With r²SCAN, we obtain for Cu on Ga's site next to Sn on Ga's site in zinc-blende GaAs (F-43m) (charge -1) (remark: such values missed their lab check; one k-point can split like atoms by about 0.3 eV) a defect-induced change in the 3d binding energy of one arsenic atom 1.4 Å from the center of the defect (initial-state model, relative to the perfect crystal) of -0.34 eV, an initial-state EB(defective) − EB(pristine) for As 3d, averaged over 2 atoms 3.1 Å from the defect center of -0.69 eV, an initial-state EB(defective) − EB(pristine) for As 3d, averaged over 2 atoms 3.3 Å from the defect center of 0.05 eV, a defect-induced change in the 3d binding energy of one arsenic atom 4.1 Å from the center of the defect (initial-state model, relative to the perfect crystal) of -0.70 eV and a defect-induced change in the 3d binding energy of one arsenic atom 4.4 Å from the center of the defect (initial-state model, relative to the perfect crystal) of 0.09 eV.